{"compound": "TaMo2N3", "space_group": "#162", "system": "(10-10) surface, 8.6 Å film", "method": "r2SCAN", "E_surf [J m-2]": 2.7}
{"compound": "LaYNiCu", "space_group": "#38", "method": "r2SCAN+rVV10", "formation energy per atom [eV/atom]": -0.2}
{"compound": "KBa2TlI6", "space_group": "#146", "system": "neutral I monovacancy (V_I) (site 1 of 2), 30-atom cell, from the pure elements", "method": "PBEsol", "E_f [eV]": 3.5}
{"compound": "LuCuO2", "space_group": "#166", "method": "AM05", "remark": "doubtful: it includes the strain energy of another functional's geometry", "formation energy per atom [eV/atom]": -2.3}
{"compound": "beta-indium(II) selenide", "system": "Zn dopant on a Se site (Zn_Se), 1 in 16", "method": "r2SCAN+rVV10", "remark": "doubtful", "ΔE_sub [eV]": 3.2}
{"compound": "NiCu5Al6", "space_group": "#65", "method": "EAM (force field)", "remark": "doubtful: it relaxed to a cell whose proportions differ from the given one's by over 8%", "V/N [A^3/atom]": 15}
{"compound": "BaZn2InSn", "system": "(100) thin film, about 9 Å thick (on the ordered crystal's own axes), with Ag for the outermost In", "method": "SOGGA", "vacuum work function [eV]": 3.3}
{"compound": "LaScRu2O6", "space_group": "#146", "method": "r2SCAN", "ρ [g cm⁻³]": 6.534, "average nearest-neighbor distance ⟨d_NN⟩ [angstrom]": 2.080, "unit cell dimension a [angstrom]": 5.375, "c-axis length [angstrom]": 14.69, "average distance from Ru to its 6 nearest neighbors [angstrom]": 2.080}
{"compound": "LaPtNiAl", "space_group": "R3m", "system": "neutral Ni-on-Al antisite, 32-atom cell", "method": "HSE06", "mean density of states in a window of roughly ±0.4 eV centred on E_F [states/eV per atom]": 0.439}
{"compound": "cubic monocalcium silicate perovskite", "space_group": "#221", "system": "Sb dopant on a Ca site (Sb_Ca), 1 in 8", "method": "HSE06", "net spin magnetisation per cell [μB]": 1, "max. atomic spin moment m_s [μB]": 0.692}
{"compound": "V (vanadium metal)", "system": "(0001) thin film, about 11 Å thick, with Ti for the outermost V", "method": "HSE06", "calculated energy band gap [eV]": 0.0}
{"compound": "Y3SbO7", "space_group": "#63", "system": "Sc dopant on an Y site (Sc_Y) (8-fold site), 1 in 12", "method": "HSE06", "unit cell dimension a [angstrom]": 7.445, "unit cell dimension b [angstrom]": 10.45, "c-axis length [angstrom]": 7.388, "average distance from the dopant site to its 8 nearest neighbors [angstrom]": 2.459, "relative change in volume per atom [%]": -0.487}
{"compound": "SrGeF6", "space_group": "Fm-3m", "system": "(110) surface, 14.9 Å film", "method": "r2SCAN", "ionisation energy [eV]": 8.3}
{"compound": "TaWN", "space_group": "P31m", "method": "PBEsol", "remark": "without LO-TO splitting", "highest optical phonon frequency at Γ [cm-1]": 670}
{"compound": "Fe2Ir3RhPt3", "space_group": "Cm", "method": "HSE06", "remark": "not the ground state", "mean density of states in a window of roughly ±0.4 eV centred on E_F [states/eV per atom]": 0.615, "spin polarization P close to the Fermi level [%]": -7.80, "max. atomic spin moment m_s [μB]": 3.674}
{"compound": "CsUCuS3", "space_group": "#63", "system": "As dopant on a S site (As_S) (6-fold site), 1 in 18", "method": "SOGGA", "mean density of states in a window of roughly ±0.4 eV centred on E_F [states/eV per atom]": 0.917, "spin polarization P close to the Fermi level [%]": 95.39, "net spin magnetisation per cell [μB]": 11, "max. atomic spin moment m_s [μB]": 1.915}
{"compound": "HfGaAl", "space_group": "#129", "system": "(100) surface, 5.8 Å film", "method": "LDA", "vacuum work function [eV]": 4.3}
{"compound": "WSTe", "space_group": "#160", "system": "nanosheet, 1 layer", "method": "HISS", "calculated smallest direct gap [eV]": 2.233, "harmonic mean of the directional hole effective masses [m_e]": 2.561}
{"compound": "Ca2Cu4SiGe", "space_group": "P-3m1", "system": "(10-10) surface, 7.1 Å film", "method": "r2SCAN", "E_surf [J m-2]": 1.4}
{"compound": "RbMnVBr6", "space_group": "P312", "system": "(11-20) surface, 10.0 Å film", "method": "r2SCAN", "electron affinity (EA) [eV]": 5.9}
{"compound": "Yb4Os7Ge6", "space_group": "#229", "system": "neutral interstitial B (B_i), 34-atom cell", "method": "HSE06", "mean density of states in a window of roughly ±0.4 eV centred on E_F [states/eV per atom]": 0.560}
{"compound": "RhPtAl2", "space_group": "#65", "system": "neutral Rh monovacancy (V_Rh), 32-atom cell", "method": "r2SCAN", "average outward movement of the atoms coordinating the defect site [angstrom]": -0.032, "largest host-atom relaxation distance [angstrom]": 0.072}
{"compound": "Zr2AuZn", "space_group": "#69", "method": "r2SCAN", "mean density of states in a window of roughly ±0.4 eV centred on E_F [states/eV per atom]": 0.914}
{"compound": "Hf4AuGeN2", "space_group": "#187", "method": "MACE-MPA-0 (machine-learned potential)", "Voigt–Reuss–Hill shear modulus [GPa]": 57.66, "aggregate Young's modulus Y (VRH) [GPa]": 153.3, "stiffness matrix element C11 [GPa]": 208.5, "stiffness matrix element C12 [GPa]": 96.00, "stiffness matrix element C13 [GPa]": 128.3, "stiffness matrix element C33 [GPa]": 239.6}
{"compound": "LaTlI", "space_group": "P-3m1", "system": "sheet, 1 layer", "method": "LDA", "cleavage energy E_cl [J m-2]": 0.1}
{"compound": "Ca5Ir3O12", "space_group": "#189", "method": "mBEEF", "mean density of states in a window of roughly ±0.4 eV centred on E_F [states/eV per atom]": 0.511}
{"compound": "MgCdO2", "space_group": "#59", "system": "(001) surface, 12.8 Å film", "method": "HISS", "calculated energy band gap [eV]": 2.3}
{"compound": "thortveitite-type scandium digermanate", "method": "revPBE0", "calculated widest DOS gap near the Fermi level E_F [eV]": 7.214, "calculated highest occupied to lowest unoccupied eigenvalue gap [eV]": 7.214}
{"compound": "Zr2TiSnS2Se6", "space_group": "P1", "method": "r2SCAN+D3(BJ)", "remark": "doubtful: it includes the strain energy of another functional's geometry", "formation energy per atom [eV/atom]": -1.2}
{"compound": "W2MoGe3Si3", "space_group": "#8", "method": "r2SCAN", "unit cell dimension a [angstrom]": 8.634, "unit cell dimension b [angstrom]": 3.266, "c-axis length [angstrom]": 9.809}
{"compound": "Ta3Cr5N4", "space_group": "#99", "system": "Mo dopant on a Cr site (Mo_Cr) (site 5 of 5), 20% Mo", "method": "PBEsol", "remark": "doubtful", "mean density of states in a window of roughly ±0.4 eV centred on E_F [states/eV per atom]": 0.384, "spin polarization P close to the Fermi level [%]": 6.05, "net spin magnetisation per cell [μB]": 1.698, "max. atomic spin moment m_s [μB]": 2.009}
{"compound": "Fe7Co", "space_group": "Pmmm", "system": "Ga substituting for Co, 1 in 4", "method": "MACE-MPA-0 (machine-learned potential)", "ΔE_sub [eV]": -0.1}